| Formula | Symmetry | System | Method | Remark | Result |
|---|---|---|---|---|---|
| rhombohedral TiF | R-3m | two-dimensional (2D) nanosheet, 4-layer slab | MS-PBEl | - | N(E) within ~0.2 eV of E_F 0.325 states/eV per atom |
| rhombohedral Ag2Cu4Al(11-20) slab | R3m | film thickness 4.1 Å | optB88-vdW | - | N(E) within ~0.2 eV of E_F 0.372 states/eV per atom |
| orthorhombic Hf2MoZn2(100) slab | Cmmm | film thickness 3.6 Å | BEEF-vdW | - | N(E) within ~0.2 eV of E_F 1.198 states/eV per atom |
| hexagonal Cu11Al(10-10) slab | P-62m | film thickness 11.4 Å | HSE06 | doubtful | N(E) within ~0.2 eV of E_F 0.261 states/eV per atom |
| monoclinic BaZnIn(010) slab | C2/m | film thickness 10.0 Å | TM | - | N(E) within ~0.2 eV of E_F 0.692 states/eV per atom |
| monoclinic La8Al2Ge(001) slab | C2/m | film thickness 20.1 Å | PBEsol | - | N(E) within ~0.2 eV of E_F 1.079 states/eV per atom |
| Mg2Sc2Pd | I4/mmm | (110) surface, 4.6 Å film | PBEsol | doubtful | N(E) within ~0.2 eV of E_F 1.112 states/eV per atom |
| MgPdGa | - | (10-10)-oriented film, about 8 Å thick, orientation given in the ordered crystal's axes, with indium in place of the outermost gallium | HISS | - | N(E) within ~0.2 eV of E_F 0.317 states/eV per atom |
| tetragonal Y4Ag3Zn(110) slab | P4/mmm | film thickness 12.6 Å | PBEsol | - | N(E) within ~0.2 eV of E_F 0.894 states/eV per atom |
| orthorhombic Ca3Zn(010) slab | Pnma | film thickness 9.9 Å | r²SCAN+rVV10 | - | N(E) within ~0.2 eV of E_F 1.024 states/eV per atom |
| tetragonal LaUAs2(110) slab | P4/mmm | film thickness 11.8 Å | MGGAC | - | N(E) within ~0.2 eV of E_F 0.295 states/eV per atom; spin polarization around the Fermi energy 59.56 %; max. atomic spin moment m_s 2.734 μ_B |
| PdSe2 | - | (11-20)-oriented film, approx. thickness 8 Å, Sn instead of the outermost Pd | r2SCAN | - | N(E) within ~0.2 eV of E_F 0.194 states/eV per atom |
| orthorhombic VPd11(010) slab | Cmmm | film thickness 11.6 Å | r²SCAN+SOC | - | N(E) within ~0.2 eV of E_F 1.214 states/eV per atom |
| orthorhombic AgSn5 | Cmmm | - | r2SCAN | doubtful | N(E) within ~0.2 eV of E_F 0.469 states/eV per atom |
| YRh2B2C | I4/mmm | (100) surface, 9.4 Å film | TM | - | N(E) within ~0.2 eV of E_F 0.305 states/eV per atom |
| tetragonal CaPtSiGe2(100) slab | I4mm | film thickness 17.4 Å | r²SCAN+SOC | - | N(E) within ~0.2 eV of E_F 0.307 states/eV per atom |
| Mn2Ir | - | (010)-oriented film, approx. thickness 7 Å, Ru instead of the outermost Ir | r2SCAN | - | N(E) within ~0.2 eV of E_F 0.894 states/eV per atom; spin polarization around the Fermi energy 16.27 %; max. atomic spin moment m_s 4.142 μ_B |
| orthorhombic Co2Pt6Ni(010) slab | Fmmm | film thickness 16.8 Å | r2SCAN | - | N(E) within ~0.2 eV of E_F 0.782 states/eV per atom; spin polarization around the Fermi energy -53.90 %; max. atomic spin moment m_s 2.276 μ_B |
| orthorhombic HfMoN2(010) slab | Pnma | film thickness 4.5 Å | r2SCAN | - | N(E) within ~0.2 eV of E_F 0.512 states/eV per atom |
| monoclinic TaNi5(100) slab | C2/m | film thickness 7.6 Å | HSE12s | - | N(E) within ~0.2 eV of E_F 0.454 states/eV per atom |
| tetragonal CuInSn(101) slab | P4_2/mmc | film thickness 3.6 Å | HSE12 | - | N(E) within ~0.2 eV of E_F 0.379 states/eV per atom |
| orthorhombic ScTiN(100) slab | Pnma | film thickness 10.6 Å | HSE06 | doubtful: the cells may differ in a second way, such as a distortion that only some of them made, so their differences needn't come from the stated change | N(E) within ~0.2 eV of E_F 0.411 states/eV per atom |
| Zr6GeBi2 | P-62m | (10-10) surface, 13.2 Å film | HISS | - | N(E) within ~0.2 eV of E_F 0.567 states/eV per atom |
| HfCrAl4 | Pmma | (001) surface, 6.6 Å film | r2SCAN | - | N(E) within ~0.2 eV of E_F 0.396 states/eV per atom; max. atomic spin moment m_s 3.300 μ_B |